{"compound": "HgO6RuSr2", "space_group": "C2/m, #12", "method": "r2SCAN", "E_form [eV/atom]": -1.75}
{"compound": "LiAuH2", "space_group": "R-3m", "system": "-3% uniaxial strain along [11-20]", "method": "r2SCAN", "mean atomic volume [Å^3/atom]": 10.5}
{"compound": "BaSrCa2N8", "space_group": "P2", "method": "r²SCAN+D4", "electronic density of states near the Fermi level (within about 0.4 eV) [states/eV per atom]": 0.461}
{"compound": "AgAsO4Zn", "space_group": "I-4, #82", "system": "(001) in-plane biaxial strain of +0.75%", "method": "r2SCAN", "remark": "doubtful: two programs disagree under PBEsol", "d_min(As–first shell) [angstrom]": 1.694, "longest As bond length in the first coordination shell [angstrom]": 1.694}
{"compound": "Se6SnTaTi", "space_group": "P3m1, #156", "method": "r²SCAN+D3(BJ)", "electronic density of states near the Fermi level (within about 0.2 eV) [states/eV per atom]": 0.328}
{"compound": "InMg2NaS3Se", "space_group": "Cm, #8", "method": "r²SCAN+D3(BJ)", "remark": "doubtful: it includes the strain energy of another functional's geometry", "E_form [eV/atom]": -1.36}
{"compound": "Al3As4Ga2InSb2", "space_group": "Cm, #8", "system": "+3% strain along the [100] axis, no transverse cell relaxation", "method": "PET-OMAD-S (machine-learned potential)", "total energy per atom referenced to zero strain [meV per atom]": 7.000, "tension-positive uniaxial stress [GPa]": 2.872}
{"compound": "InAl3Sb4", "space_group": "Pmm2", "method": "LDA", "calculated E_g (direct) [eV]": 0.994}
{"compound": "Ge2NiPtTi2", "space_group": "R3m, #160", "method": "HSE06", "calculated VBM–CBM gap [eV]": 1.14}
{"compound": "Ga8PAs3Sb4", "space_group": "R3m", "method": "PET-MAD-S 1.6 (machine-learned potential)", "mean atomic volume [Å^3/atom]": 25.5}
{"compound": "Nb5W3", "space_group": "R32, #155", "method": "HISS", "electronic density of states near the Fermi level (within about 0.4 eV) [states/eV per atom]": 0.692, "ω_max(Γ) of the simulation cell [cm-1]": 259.1, "enthalpy of mixing ΔH_mix with respect to pure Pm-3n tungsten and Pm-3n niobium [meV per atom]": 57.23}
{"compound": "KNb3O10Sr2", "space_group": "P4/mmm, #123", "method": "PBEsol", "remark": "without LO-TO splitting", "top zone-centre optical mode [cm-1]": 928}
{"compound": "HfRuCoP2", "space_group": "I-4m2", "method": "PBEsol", "calculated VBM–CBM gap [eV]": 0.00}
{"compound": "Al2LiTi3", "space_group": "Cmmm, #65", "method": "PBEsol", "longitudinal sound velocity v_l (polycrystalline) [km s⁻¹]": 6.499, "S-wave velocity of the polycrystalline material [km s⁻¹]": 3.392, "Debye temperature derived from elastic moduli [K]": 451.1}
{"compound": "ZrRhPdAu", "space_group": "Pmmm", "system": "-1.6% uniaxial strain along [010]", "method": "PET-MAD-S 1.6 (machine-learned potential)", "mean atomic volume [Å^3/atom]": 16.3}
{"compound": "C2F4", "space_group": "P21/c, #14", "system": "at a pressure of 4 GPa", "method": "r²SCAN+D3(BJ)", "lowest ω_opt(Γ) (< 0 if imaginary) [cm-1]": 85.31}